PbSiP₂ (P3m1, #156), at 8 GPa; LDA; calculated Eg 0.0 eV
SnGeS2 (Cm); HSE06@PBE; calculated Eg 0.3 eV